Simulation summary

According to DFT-r2SCAN, Pd$_3$AuB [Pm$\bar{3}$m] has a nearest neighbours (Pd–B) of 2.08 Å and a nearest neighbours (Pd–Au) of 2.94 Å.

According to r2SCAN+rVV10, CaAg$_3$Te$_3$ [R$\bar{3}$] has a nearest neighbours (Ag–Te) of 2.80 Å and a nearest neighbours (Ca–Te) of 3.14 Å.